{"formula": "ordered InGe1.5Si0.5S(0001) slab", "sg": "P3m1, #156", "xc": "r²SCAN+rVV10", "surface energy [J/m²]": 0.1}
{"formula": "Ni14GaAs", "sg": "P4/mmm", "case": "(101) surface", "xc": "r2SCAN", "surface energy [J/m²]": 1.8}
{"formula": "β-MoSi2(11-21) slab", "sg": "P6_222, #180", "xc": "r2SCAN", "surface energy [J/m²]": 2.1}
{"formula": "KBaIn2Nb4O12(01-18) slab", "sg": "R-3m, #166", "xc": "r2SCAN", "surface energy [J/m²]": 0.8}
{"formula": "Cr3MnB8(100) slab", "sg": "Pm, #6", "xc": "r2SCAN", "surface energy [J/m²]": 2.5}
{"formula": "NOF3(011) slab", "sg": "Pnma, #62", "xc": "r²SCAN+rVV10", "surface energy [J/m²]": 0.1}
{"formula": "MgCo2O4(100) slab", "sg": "P4_122, #91", "xc": "r2SCAN", "remark": "may be polar", "surface energy [J/m²]": 1.7}
{"formula": "GdMnNi2Cu2(001) slab", "sg": "Imm2, #44", "xc": "r2SCAN", "surface energy [J/m²]": 1.7}
{"formula": "La3CuAs2Te2(101) slab", "sg": "Fdd2, #43", "xc": "r2SCAN", "surface energy [J/m²]": 0.8}
{"formula": "CdSe", "sg": "Pa-3", "case": "(111) surface", "xc": "r2SCAN", "surface energy [J/m²]": 0.3}
{"formula": "ordered GaTa0.5Nb1.5O6(101) slab", "sg": "Cmmm, #65", "xc": "r2SCAN", "surface energy [J/m²]": 1.2}
{"formula": "BaThO3", "sg": "Pnma", "case": "(110) surface", "xc": "r2SCAN", "surface energy [J/m²]": 0.8}